Si diffusion along the Σ7 (21-30)[0001] symmetric tilt grain boundary in hcp Ru; DFT-r2SCAN (remark: this method missed its lab check; may depend on the cell's width); migration barrier of the Si interstitial or interstitialcy (along [4-510]) 3.48 eV
Si diffusion along the coincidence interface of Mo(110) with Ti-terminated TiN(111), lattices matched 14:13 by surface cells, in-plane rotation 0.8°, TiN lattice strained to fit by 0.2% and -2.7%; DFT-r2SCAN (remark: this method missed its lab check; an idealized interface; may depend on the cell's width); migration barrier of the Si interstitial or interstitialcy (along [-111]) 2.15 eV; migration barrier of the Si interstitial or interstitialcy (along [1-12]) 2.15 eV